Computed values

Cu (Fm-3m), atomic F_ads on the (100) face, unreconstructed, with the step along [011], on the vicinal (9 -1 1) surface with terraces 11.4 Å wide, one F per 7.6 Å of step, with F at the step, bonded to 1 Cu of the step's edge and 2 Cu of the step's foot by DFT (PBEsol) => height relative to the unrelaxed step edge 0.01 angstrom, lateral offset from the unrelaxed step edge toward the lower terrace 1.85 angstrom, minimum F-Cu distance 1.98 angstrom
Mo (Im-3m), tungsten as a solute on the (110) face, unreconstructed, with the step along [1-11], on the vicinal (5 4 -1) surface with terraces 11.5 Å wide, one W per 8.1 Å of step, with W in place of a step-edge Mo atom by DFT (PBEsol) => height relative to the unrelaxed step edge -0.17 angstrom, lateral offset from the unrelaxed step edge toward the lower terrace -0.11 angstrom, minimum W-Mo distance 2.50 angstrom